CsPbI3 (Pm-3m): calculated and measured properties

Lattice constant a
- calculated, GGA-PBEsol: 6.237 Å
- experiment: 6.289 Å (cubic perovskite)